First-principles data

beta-niobium subcarbide, external pressure of 6 GPa by PBEsol → D(E) averaged from about 0.2 eV below to about 0.2 eV above EF 0.432 states/eV per atom
Mo2RuCo5 (Amm2, #38) by PBEsol → 589 nm reflectivity 66.34 %, real refractive index (589 nm) 4.593, imaginary part of the refractive index at 589 nm 4.827, real refractive index (193 nm) 0.951, imaginary part of the refractive index at 193 nm 2.205
Ti4Se7Te (P3m1, #156) by HSE06+D3(BJ) → ΔEf -1.23 eV/atom
Rb2NaCoH6 (P-3m1, #164) by BEEF-vdW (remark: without LO-TO splitting) → highest-frequency Γ mode without LO–TO splitting 1598 cm⁻¹
Mg2CdI6 (C2/m), at 4 GPa by rMS-RPBEl → hole effective mass (harmonic mean over directions) 0.805 mₑ
Mg2SnO4 (Cmc21) by r2SCAN0 → computed minimum direct energy gap 5.654 eV
Au3CuIn2 (P3m1, #156) by HISS → computed energy band gap 0.00 eV
MgVGaO4 (Imma) by MACE-MPA-0 (machine-learned potential) → softest optical mode frequency at q = 0 (negative if unstable) 177.6 cm⁻¹